| Compound | Symmetry | System | Functional | Remark | Result |
|---|---|---|---|---|---|
| Ti3NiAgAl intermetallic | I4/mmm, #139 | - | MACE-MPA-0 (machine-learned potential) | - | transverse wave speed cT in a polycrystalline solid 2.621 km/s; Debye temperature derived from elastic moduli 351.5 K |
| Zr6PdIn intermetallic | I4/mmm, #139 | - | PET-OMat-S (machine-learned potential) | - | volume 21.9 Å³ per atom |
| Nb4VC2N3 | P3m1 | Co substituting for V, 1 in 4 | HSE06 | - | density of states within about 0.4 eV of the Fermi energy 0.243 states/eV per atom; spin polarisation of the electronic states near the Fermi level -3.93 %; maximum atom-resolved spin moment 2.125 μB |
| MoW3Pt4 intermetallic | Fmm2, #42 | - | vdW-DF2 | - | density of states within about 0.4 eV of the Fermi energy 0.729 states/eV per atom; mixing energy relative to MoPt and WPt in the Pmma structure -2.264 meV atom⁻¹ |
| SbPS4 | C2221 | (110) surface, 10.9 Å film | LDA | doubtful: it includes the strain energy of another functional's geometry | specific surface energy -0.06 J/m2 |
| Hf2NiAl3 intermetallic | R-3m, #166 | Nb_{Hf} center, site fraction 1/8 | PBEsol | - | density of states within about 0.4 eV of the Fermi energy 0.795 states/eV per atom |
| hafnium titanium silicide HfTiSi4 | F222, #22 | (110) facet, film 8.4 angstroms in thickness | r2SCAN | doubtful: it includes the strain energy of another functional's geometry | specific surface energy 2.23 J/m2 |
| TaRuGe | P-6m2 | (11-20) surface, 8.5 Å film | PET-OMAD-S (machine-learned potential) | - | specific surface energy 2.35 J/m2 |